We ran r2SCAN+DMFT at 600 K with no U on the anions, paramagnetic on Ti2ON (P4/mmm) and found that its lowest plasmon energy (DMFT, best-conducting or mean polarization) is 3.47 eV.